Computed values

r2SCAN gives La₃YMg₂ in P2/m a maximum sphere-projected spin moment of 0.22 μ_B.
r2SCAN gives YSc₃Mg₂ in P4/mmm a maximum sphere-projected spin moment of 0.27 μ_B.
r2SCAN predicts that CrRh2Al8 in Immm has a maximum sphere-projected spin moment of 1.52 μ_B.
r2SCAN gives FeCoGaGe in F4̄3m a maximum sphere-projected spin moment of 1.73 μ_B.
r2SCAN+U predicts that Sr2Cu2CoAlO7 in Ima2 has a maximum sphere-projected spin moment of 2.77 μ_B, an avg. spin splitting (VBM − 1 eV to VBM) of 0.029 eV, an avg. spin splitting (CBM to CBM + 1 eV) of 0.006 eV and an energy of the most stable non-altermagnetic spin configuration with respect to the most stable altermagnetic one of 1.6 meV per magnetic atom.
r2SCAN predicts that Li3RuO4 in P2/c has a maximum sphere-projected spin moment of 1.44 μ_B.
r2SCAN gives Ti₃Cr₂Ga₆ in Pmmn a maximum sphere-projected spin moment of 2.81 μ_B, an avg. spin splitting (VBM − 1 eV to VBM) of 0.055 eV, an avg. spin splitting (CBM to CBM + 1 eV) of 0.043 eV, a maximum current spin polarization of 5 % and an energy of the most stable non-altermagnetic spin configuration with respect to the most stable altermagnetic one of 24 meV per magnetic atom.
r2SCAN+U gives AgCo(SeO₄)₂ in C2/m a maximum sphere-projected spin moment of 2.62 μ_B.